Calculated properties

crystal	symmetry	method	formation energy from the elements [eV atom⁻¹]
β-Sn3N4	P63/m	PET-MAD-S 1.6 (machine-learned potential)	0.20
tetragonal B2Te5	#87	DFT-LDA	0.24